Task: estimate the HSE06-D3//r2SCAN+rVV10 result for HNEt2 adsorbed on amorphous SiO2 with 4.1 OH per nm² (coverage 0.69 per nm², reacted: C4H12N (with H from the surface, unbound)) (remark: the same calculation in r2SCAN+rVV10 missed its lab check; one small patch, and a learned potential made the glass; the surface is metastable, as it has a lower form; other products may be lower).
Answer: adsorption energy of the reacted state relative to the gas-phase molecule (negative if exothermic) -1.33 eV

Q: What does DD-PBE0 on HSE06 geometries give for a Mn-on-Ga substitution (Mn_Ga) in ZnGaInO₄ (space group P2/m) (Ga and Zn arranged in rows, +2 charge state, total spin 1, symmetry close to Cs)?
A: The total spin population on the Ga atoms is 0.01 electrons, the total spin population on the In atoms is 0.01 electrons, the total spin population on the Mn atoms is 2.04 electrons, the total spin population on the O atoms is -0.05 electrons and the total spin population on the Zn atoms is 0.00 electrons.